Crystal	Case	Method	Remark	Result
adsorbate-free Mo(110)	surface Mo atom (bonded to 10 Mo, and to Si and Cl of the adsorbate; 0.1 Å above the adsorbate-free surface's top heavy atom; one of 3 alike) beside reacted SiHCl3 (split into SiH (on Mo) and 3 × Cl (on Mo)), surface coverage 0.89 nm⁻²	r²SCAN+rVV10	other products may be lower	shortest bond length Mo-Mo 2.69 Å; longest bond length Mo-Mo 3.33 Å; bond length Mo-Si (to the adsorbate) 2.43 Å; bond length Mo-Cl (to the adsorbate) 2.58 Å
WO3(001) (monoclinic, clean surface)	ordered monolayer of the phosphonic acid C12H27O3P (R-PO(OH)2 → RPO3H* + H*, R = dodecyl, H* on a surface anion)	r²SCAN+rVV10 on rev-vdW-DF2 geometries	this kind of calculation missed its lab check; at one density or more, protons moved, so the layer isn't quite the equation's product	packing density with the lowest energy per molecule (out of 1.84 and 3.69) 1.84 molecules/nm²
amorphous InGaZnO_x (In/Ga/Zn molar ratio 1/3/6)	In atom (bonded to 6 O at 2.08 to 2.28 Å), quenched structure 2, no defects	r²SCAN with semicore states	such values missed their lab check, which had only other elements; a learned potential made the glass	quadrupole coupling C_Q of ¹¹⁵In 128 MHz
gaseous BF3(OMe2)	name: (dimethyl ether)trifluoroboron	PBE0-D3(BJ)//ωB97X-D3(BJ)	not checked against measurements	vertical ionization energy 11.92 eV; adiabatic ionization energy (the cation is in loosely held pieces) 9.98 eV; adiabatic electron affinity (the anion is in loosely held pieces) 0.96 eV; anion vertical detachment energy (the anion is in loosely held pieces) 5.01 eV